Co2ZrGa (P63/mmc) | r2SCAN meta-GGA | net magnetic moment μ 0.00 μB/atom
La4CBiSb (Cmcm) | r2SCAN+rVV10 | net magnetic moment μ 0.17 μB/atom
FeCo4Ga3 intermetallic (R-3m, rhombohedral) | r2SCAN meta-GGA | net magnetic moment μ 0.00 μB/atom
CuMo2O7 (copper molybdenum oxide) (P2/c, monoclinic) | r2SCAN+U | net magnetic moment μ 0.00 μB/atom